## Ca2GaN [Cmcm]
r²SCAN, with independent particles results
film's extinction coefficient k at 193 nm: 1.15
film's refractive index n at 193 nm: 1.15

## Ag10Si4O13 [P-1]
BSE on r²SCAN results
linear dichroism of the O K edge: 1.41 Mb
depth of the O K edge's first peak under the conduction band by the Bethe-Salpeter equation: -0.3 eV

## Pt6AuZn5 (123) [Immm, orthorhombic]
DFT-r2SCAN results
work function: 5.05 eV

## Cu2Ga2Te3S [C2, monoclinic]
r²SCAN's bands fitted to HSE06's (with spin-orbit coupling) results
band gap of the bands used, in HSE06 with spin-orbit coupling: 1.36 eV

## CaMg4Ir (100) [Pmma, orthorhombic]
DFT-r2SCAN results
surface energy: 0.82 J/m²

## MgZnTe2 [P-4m2]
r²SCAN+rVV10 results
bulk modulus: 45 GPa

## Ti10In3Sb3 [P-62m, hexagonal]
DFT-r2SCAN results
magnetic moment: 0.00 μB per atom

## Hf2N [P42/mnm, tetragonal]
r²SCAN+rVV10 results
formation energy: -1.41 eV per atom

## BaTiOF4 [Pbcn, orthorhombic]
HSE06, of the electrons alone, at long wavelengths results
birefringence: 0.314
refractive index: 1.657

## calcium-ferrite-type CaGa2O4 [Pnma, orthorhombic]
DFT-HSE06 results
theoretical band gap: 5.08 eV

## YMgCo2Ni2 [Imm2, orthorhombic]
DFT-r2SCAN results
formation energy: -0.19 eV per atom

## YPdSn [Pnma, orthorhombic]
DFT-r2SCAN results
density: 7.88 g/cm³
energy above competing phases: -53 meV/atom
cohesive energy: 4.82 eV/atom
states at Fermi level: 0.43 per eV per atom